Calculated properties

Within r²SCAN+D3(BJ)-ATM, Bi2STeCl2 [P3m1] (+2% uniaxial strain along [0001]) is found to have a volume per atom of 31.2 Å^3/atom.